DFT results

compound; case; method; electronic energy of the quartet relative to the doublet [eV]
gaseous CoH(cod)⁻; doublet, anion of: (1,5-cyclooctadiene)hydridocobalt; PBE0-D3(BJ)//ωB97X-D3(BJ); 0.19